[HSE06 hybrid DFT] monoclinic HfO2 in P21/c, Sc on Hf's site next to Sn on Hf's site: magnetic moment (q = +2) = 1 μ_B, magnetic moment (q = 0) = 1 μ_B, magnetic moment (q = -1) = 0 μ_B, magnetic moment (q = -3) = 0 μ_B
[HSE06 hybrid DFT] hexagonal La₂O₃ in P3̄m1, No. 164, Zr substituting for La (Zr_La): magnetic moment (q = +1) = 0 μ_B, magnetic moment (q = -1) = 0 μ_B
[HSE06 hybrid DFT] diamond (C), substitutional Be neighboring a C interstitial (Be_C–Cᵢ) (remark: another spin is within 0.1 eV): magnetic moment (q = -2) = 0 μ_B
[HSE06 hybrid DFT] c-BAs, Be substituting for B neighboring an As vacancy (Be_B–V_As) (remark: Be_B–v_As(-1) can rearrange into a lower defect; Be_B–v_As can rearrange into a lower defect): magnetic moment (q = -1) = 1 μ_B
[HSE06 hybrid DFT] CdTe, Cd vacancy (V_Cd): magnetic moment (q = 0) = 0 μ_B, magnetic moment (q = -2) = 0 μ_B
[HSE06 hybrid DFT] ZnO, Na substituting for Zn neighboring a Zn vacancy (Na_Zn–V_Zn) (remark: the host may rearrange around Na_Zn–v_Zn(0)): magnetic moment (q = 0) = 1 μ_B
[HSE06 hybrid DFT] argutite (GeO₂), F substituting for O neighboring N substituting for O (F_O–N_O) (remark: F_O–N_O(+4) may not be converged): magnetic moment (q = +4) = 0 μ_B
[HSE06 hybrid DFT] zinc blende SiGe, germanium divacancy (V_Ge–V_Ge), alloy in an ordered configuration (remark: v_Ge–v_Ge(-2) can rearrange into a lower defect; a lower state of v_Ge–v_Ge(-2) may be missing): magnetic moment (q = -2) = 0 μ_B
[HSE06 hybrid DFT] 4H-SiC in P63mc, As on Si's site next to a vacancy of Si (remark: As_Si–v_Si can rearrange into a lower defect): magnetic moment (q = -2) = 1 μ_B, magnetic moment (q = -3) = 0 μ_B
[HSE06 hybrid DFT] alpha-quartz SiO₂, Mg substituting for Si neighboring Zr substituting for Si (Mg_Si–Zr_Si) (remark: Mg_Si–Zr_Si(0) has rearranged away from the named sites; the host may rearrange around Mg_Si–Zr_Si(0)): magnetic moment (q = 0) = 0 μ_B
[HSE06 hybrid DFT] ZnSe, zinc divacancy (V_Zn–V_Zn) (remark: v_Zn–v_Zn(0) can rearrange into a lower defect; the host may rearrange around v_Zn–v_Zn(0); v_Zn–v_Zn can rearrange into a lower defect): magnetic moment (q = 0) = 0 μ_B
[HSE06 hybrid DFT] CuAu-I ordered InGaAs₂, Te substituting for As neighboring a Ga vacancy (Te_As–V_Ga), alloy in an ordered configuration: magnetic moment (q = -1) = 1 μ_B, magnetic moment (q = -2) = 0 μ_B
[HSE06 hybrid DFT] rhombohedral LaAlO₃ in R3̄c, No. 167, Sr substituting for La neighboring Sr substituting for La (Sr_La–Sr_La): magnetic moment (q = 0) = 0 μ_B, magnetic moment (q = -2) = 0 μ_B
[HSE06 hybrid DFT] GaAs, Mg substituting for Ga neighboring interstitial Li (Mg_Ga–Liᵢ): magnetic moment (q = 0) = 0 μ_B
[HSE06 hybrid DFT] AlN, Li substituting for Al neighboring Zn substituting for Al (Li_Al–Zn_Al) (remark: another spin is within 0.1 eV): magnetic moment (q = +1) = 2 μ_B, magnetic moment (q = 0) = 3 μ_B
[HSE06 hybrid DFT] AlAs, Be substituting for Al neighboring interstitial H (Be_Al–Hᵢ): magnetic moment (q = 0) = 0 μ_B